Simulation summary

ordered In0.75Al0.25N (Pm), ε_biax = +1.5% in the (001) plane by r2SCAN meta-GGA -> orientationally averaged effective hole mass (harmonic average) 0.275 m₀, energy relative to the unstrained structure 4.948 meV per atom, mean biaxial stress (tension positive) 3.895 GPa
YScGaN3 (Imm2), under 10 GPa by DFT (PBEsol) -> orientationally averaged effective hole mass (harmonic average) 0.457 m₀